low-density amorphous structure of InGaZnO₄ at 4.75 grams per cubic centimetre, 12 O atoms (those within 4 Å of the defect) at interstitial H (charge -1; as H on metal; nearest metals In at 1.8 Å, Ga at 2.7 Å, Zn at 2.8 Å, Ga at 3.1 Å and In at 3.3 Å) | r2SCAN meta-GGA (remark: not checked against measurements; a learned potential made the glass; usually not the lowest form at this charge; without the cell's charged background, about 0.2 eV higher per unit of positive charge) | mean initial-state chemical shift in O 1s binding energy with respect to the same sites in the defect-free host: -0.10 eV
monoclinic HfO2 in P21/c, P on Hf's site, net spin 0 μB at charge +1 and 1 μB at charge 0, in a metastable form at charge +1 | HISS (remark: one charge is never the lowest (negative U); from an extrapolated curve; such values missed their lab check) | relaxation energy in charge state 0, from the equilibrium geometry of charge state +1: 4.01 eV
hydroxylated α-Al2O3(0001), with 15.3 bridging OH per nm², gain peak (mostly the symmetric C-H stretch of CH3 bonded to N) in the infrared difference spectrum (after less before, reacting groups only, field normal to the surface, 20 cm-1 line width) of the step O-H* + SiMe2(NMe2)2 → O-SiMe2(NMe2)* + HNMe2, 1.4 nm² cell | r2SCAN+rVV10 (remark: such values missed their lab check in r2SCAN+rVV10; the product may have lower forms) | ν̃_harm: 2945 cm^-1
gas-phase dissociative electron attachment e⁻ + dmbd → CH3C(CH2)C(CH2)2 + H⁻, parent molecule: 2,3-dimethyl-1,3-butadiene | ωB97M-V//ωB97X-D3(BJ) (remark: not checked against measurements) | thermochemical threshold at 0 K: 3.06 eV
α-cristobalite SiO2(101) with 4.9 single silanols per nm², surface O atom (bonded to Si, and to Hf of the adsorbate; 0.4 Å below the adsorbate-free surface's top heavy atom) beside the adsorbed product of the step O-HfCl3* + MeNH2 → O-HfCl2(NHMe)* + HCl (earlier: HfCl4 binds at O-H and loses Cl as HCl), coverage 0.61 per nm² | r2SCAN+rVV10 (remark: the product may have lower forms) | bond distance R(O–Si): 1.61 angstrom | surface–adsorbate O–Hf bond length: 1.94 angstrom
the reaction cyclo[C(CHC)CHCHCHCH]* → CHCHCHC(CH)CHC* on Ru(0001) precovered with 3.9 O per nm², 1.02 nm² cell | harmonic transition-state theory on RPBE//rev-vdW-DF2 (remark: the layer rearranges into a higher form than its reference, and a lower one may exist) | 200 °C forward rate constant, log10(k/s⁻¹): 0.9 | 300 °C forward rate constant, log10(k/s⁻¹): 3.0 | 400 °C forward rate constant, log10(k/s⁻¹): 4.5 | log10(k_rev/s⁻¹) at 300 °C: 9.0
SiH on Si-precovered Mo(110) (14.3 Si/nm²), 1.12 nm² cell | optB88-vdW//rev-vdW-DF2 (remark: the same calculation in rev-vdW-DF2 missed its lab check on clean surfaces; the surface itself rearranges) | formation energy with SiH₄(g) and H₂(g) as reference states: 0.02 eV | change in adsorption energy relative to the clean surface (positive = weaker binding): 1.41 eV
diamond cubic Si, Ge_{Si}-Liᵢ, charge +1, atom: Li with 1 Ge at 2.44 Å and 9 Si at 2.45 to 2.76 Å, part of the defect | HSE06 ΔSCF on r2SCAN geometries (remark: such values missed their lab check, which had only other elements; one k-point can split like atoms by about 0.3 eV) | ΔEB(Li 1s) relative to Li_i (q = +1): 0.03 eV
O_i in a-In-Ga-Zn-O (In:Ga:Zn = 3:1:1), at a site where it rests at charge 0 as a peroxide ion, with O bonded to In at 2.19 Å, In at 2.24 Å, and O bonded to Zn at 2.05 Å, In at 2.21 Å, In at 2.22 Å, Fermi level at the conduction band minimum, against ½O2 | DD-PBE0 (remark: a learned potential made the glass; not checked against measurements, and a related check on crystals missed; one site in one model) | ΔEf (charge 0): 0.99 eV | ΔEf (charge -2): -0.88 eV
cyclopentadienyl complex [AlCp(CH₃CH(CH₂)CH₃)2] on the (Al,Sc)-terminated Al₃Sc(111) facet | RPBE//rev-vdW-DF2 (remark: the same calculation in rev-vdW-DF2 missed its lab check) | formation energy referenced to the free CpAl(CH₃CH(CH₂)CH₃)2 molecule: 0.41 eV | ΔEf (vs. Al(s), CH₄(g), H₂(g)): 13.27 eV
gaseous SiH2(NsBu2), name: (di-sec-butylamido)dihydridosilicon | binary-encounter-Bethe (BEB) theory on Hartree-Fock orbitals with an ωB97M-V threshold (remark: not checked against measurements) | peak value of the total electron ionisation cross-section Q_ion: 26.8 Å² | electron energy at which the ionization cross section peaks: 74 eV
aqueous half-reaction [CuO(H2O)4]⁺ + e⁻ ⇌ [Cu(OH)2(H2O)3] | ωB97M-V/SMD//B3LYP-D4 with 12 explicit outer waters (remark: the method's mean absolute error on like measurements is 0.19 V) | E° vs SHE: 1.99 V
the gas-phase reaction SiMe2(OMe)2 + H2O → SiMe(OH)(OMe)2 + CH4 | CCSD(T)//PBE0-D3(BJ) (remark: not checked against measurements; the barrier from the reactants' complex may be much higher) | ΔH‡ (298 K), one step, relative to separated reactants: 179.4 kJ/mol
H2S adsorbed on bare CoSi2(111), ending in a Si-Co-Si trilayer, coverage 0.91 per nm², reacted: split into SH (on Co and Si) and H (on Co), 1 S-H bond opened | vdW-DF2 (remark: not checked against measurements; other products may be lower) | reaction energy for chemisorption from the gas, with reaction at the surface (negative = exothermic): -0.95 eV
titanium silicide (Ti₅Si₃) in P6₃/mcm, vacancy-mediated migration of Ru, on Ti's site, paired with a vacancy of Ti | PBEsol on r2SCAN geometries (remark: not checked against measurements; activation energies built on it missed their lab check) | migration energy along [001]: 3.00 eV | upper bound on the barrier to 3D long-range migration, Em: 3.66 eV | highest saddle-point energy for solute jumps, relative to the most stable solute–vacancy pair: 2.86 eV
β-Si3N4(0001) with 6.0 NH2 and 6.0 NH per nm², band of the rock of NH2 bonded to Si (one mode per cell) at the reacting site after the step N-H* + SiMe2(NMe2)2 → N-SiMe2(NMe2)* + HNMe2, 1.5 nm² cell | DFT (PBEsol) (remark: not checked against measurements; the product may have lower forms) | out-of-plane IR intensity per cell: 12 km/mol